surface reaction CH<sub>4</sub>(a) → CH<sub>3</sub>(a) + H(a) on Mo(110) at a pre-existing CH<sub>3</sub> coverage of 5.3 nm⁻², 1.12 nm² of surface per periodic cell by harmonic transition-state theory on RPBE//rev-vdW-DF2 (remark: the barrier may be too high, as the path starts above the reactants' lowest state) -> log10 of the forward rate constant in s⁻¹ at 200 °C -3.0, log10 of the forward rate constant in s⁻¹ at 300 °C -0.7, log10 of the forward rate constant in s⁻¹ at 400 °C 1.0, log10 of the reverse rate constant in s⁻¹ at 300 °C, per site at unit coverages 5.7, log10 γ (reaction probability per gas-phase collision with the surface, no blocking by the layer, 300 °C) -14.0
CHCHC(O)CHCCHC* + O* → CCHC(O)CHCCHC* + OH* on Ru(0001) by harmonic transition-state theory on RPBE//rev-vdW-DF2 -> log10 of the forward rate coefficient in s⁻¹ per surface site at 200 °C, for unit coverages of the reactants -0.9, log10 of the forward rate coefficient in s⁻¹ per surface site at 300 °C, for unit coverages of the reactants 1.6, log10 of the forward rate coefficient in s⁻¹ per surface site at 400 °C, for unit coverages of the reactants 3.4, log10 of the reverse rate constant in s⁻¹ at 300 °C, per site at unit coverages 4.1